Simulation summary

Compound  Space group  Method  Remark  Result
trigonal intermetallic Sc3CoIr2  No. 164  r²SCAN  -  N_3d(EF) of Sc in states/(eV·Sc atom) 0.20; N_3d(EF) of Co in states/(eV·Co atom) 0.15; N_5d(EF) of Ir in states/(eV·Ir atom) 0.12
Sm3Mn4Sn4  Immm  r²SCAN  metallic, and in good metals electrons carry most of the heat  ratio of bulk modulus to shear modulus 1.58; vl 4.22 km s⁻¹; transverse wave speed cT 2.48 km s⁻¹; Debye sound velocity vD 2.74 km s⁻¹; θD 287 K; glass limit of κ_lat 0.63 W m-1 K-1
tetragonal intermetallic InGa5Sn  No. 123  r²SCAN  -  Drude plasma frequency 8.73 eV; RMS Fermi velocity 12.4 ×10⁵ m/s; resistivity–mean free path product (ρλ) 8.38 ×10⁻¹⁶ Ω m²; lowest free-carrier plasma energy 8.65 eV; maximum plasma energy ħω_p 8.77 eV; product of bulk resistivity and mean free path (ρ0λ) along the optimal axis 8.34 ×10⁻¹⁶ Ω m²
hexagonal Zr4GaC2Bi  No. 187  r²SCAN  -  product of resistivity and electron mean free path along the least favourable axis 84.1 ×10⁻¹⁶ Ω m²
orthorhombic scandium platinum germanide ScPt2Ge  No. 63  r²SCAN  -  minimum Pt–Ge interatomic distance 2.50 Å; minimum Sc–Ge interatomic distance 2.87 Å
C14H15BrO3  P21  r2SCAN+rVV10  -  hull distance 184 meV atom⁻¹; cohesive energy Ec 4.86 eV per atom; mass density 1.64 g cm⁻³
orthorhombic RaCuCmS3  No. 63  r2SCAN+rVV10 shifted to the HSE06 gap  -  calculated absorption edge offset above Eg 0.62 eV; E_onset (direct absorption, α = 10/μm) 3.51 eV; α_dir(589 nm) 0.00 per μm; ideal solar cell efficiency for a 0.5 μm thick absorber with direct absorption only 5.6 %
Y8Bi3SbTe4  R-3m  r2SCAN+rVV10  -  unscreened Drude plasma energy 4.25 eV; energy of the lowest-lying plasmon 1.28 eV; optical transparency window width ΔE above the plasmon 0.00 eV; solar absorptance αs (opaque) 59 %; light transmittance τv of a 10 nm layer 48 %; hyperbolic spectral bandwidth Δ(ħω) 0.00 eV
Sc3IrIn2Al3  P-62m  r²SCAN  -  spectral reflectance R(λ) at 450 nm 43 %; spectral reflectance R(λ) at 550 nm 51 %; spectral reflectance R(λ) at 633 nm 52 %; spectral reflectance R(λ) at 650 nm 52 %
LiURuO6  P-31c  r²SCAN  -  atomic volume 11.4 Å³/atom
tetragonal intermetallic LaMg2PtSn  No. 107  r²SCAN  -  minimum Pt–Sn interatomic distance 2.68 Å; minimum Mg–Pt interatomic distance 2.69 Å; minimum La–Sn interatomic distance 3.37 Å
TaAlSi  Fdd2  r²SCAN  -  σ_abs/V for a small spherical nanoparticle in water at λ = 400–700 nm 12 μm²/μm³; σ_abs/V for a small spherical nanoparticle in water at λ = 700–1350 nm 5.4 μm²/μm³
monoclinic intermetallic Rh3Ir2  No. 11  r²SCAN  -  density of states at the Fermi energy 1.10 per eV per atom
hexagonal intermetallic Zr3Co2Au3  No. 189  r²SCAN  -  occupation n_4d per Zr atom 3.2; barycentre of the filled part of the Zr 4d band referenced to the Fermi energy -2.51 eV; occupation n_3d per Co atom 7.9; barycentre of the filled part of the Co 3d band referenced to the Fermi energy -1.86 eV; occupation n_5d per Au atom 9.6; barycentre of the filled part of the Au 5d band referenced to the Fermi energy -5.17 eV
La5Ru2Au  I4/mcm  r²SCAN  -  σ_abs/V for a small spherical nanoparticle in water at λ = 400–700 nm 15 μm²/μm³; σ_abs/V for a small spherical nanoparticle in water at λ = 700–1350 nm 4.3 μm²/μm³
triclinic palladium gold silicide Pd8AuSi2  No. 1  r²SCAN  -  Drude plasma frequency 3.97 eV; RMS Fermi velocity 4.83 ×10⁵ m/s; resistivity–mean free path product (ρλ) 15.8 ×10⁻¹⁶ Ω m²; lowest free-carrier plasma energy 3.12 eV; maximum plasma energy ħω_p 4.51 eV; product of bulk resistivity and mean free path (ρ0λ) along the optimal axis 12.6 ×10⁻¹⁶ Ω m²
tetragonal calcium technetium oxide CaTcO4  No. 88  r²SCAN  -  hull distance 0.0 meV atom⁻¹; cohesive energy Ec 5.54 eV per atom; mass density 4.32 g cm⁻³
orthorhombic GeRuSe  No. 31  r²SCAN  -  minimum Ge–Ru interatomic distance 2.42 Å; minimum Ru–Se interatomic distance 2.43 Å
tetragonal intermetallic Ti2MnRh3  No. 123  r²SCAN  -  elastic stiffness constant C11 236 GPa; elastic stiffness constant C12 201 GPa; elastic stiffness constant C13 138 GPa; elastic stiffness constant C33 282 GPa; elastic stiffness constant C44 76.3 GPa; elastic stiffness constant C66 89.8 GPa
rhombohedral silver bismuth indium selenide Ag3Bi3InSe8  No. 166  r2SCAN+rVV10  -  heat of formation -0.37 eV per atom
triclinic K2MnSe2S  No. 2  r2SCAN+rVV10  -  Mn-site Vzz -1.77 ×10²¹ V/m²; ηQ(Mn) 0.65; absolute value of eQV_zz/h at the manganese nucleus 14.1 MHz; max. NQR freq. (Mn) 3.95 MHz; S-site Vzz -5.12 ×10²¹ V/m²; ηQ(S) 0.43
Ba2EuWO6  R-3  r²SCAN  -  local magnetic moment on Eu 6.44 μB; local magnetic moment on W 0.14 μB
hexagonal Zr4C3P  No. 194  r²SCAN  -  heat of formation -1.14 eV per atom
orthorhombic intermetallic LiZrPt  No. 63  r²SCAN  -  hyperbolic spectral bandwidth Δ(ħω) 0.00 eV; mean ε2 over 800–2500 nm (interband only, no Drude term) 30